Computed values

Task: estimate the r²SCAN result for YAlSi in I41md.
Answer: B0 92 GPa

Task: estimate the r²SCAN result for alpha-ThSi2-type lanthanum digermanide.
Answer: B0 69 GPa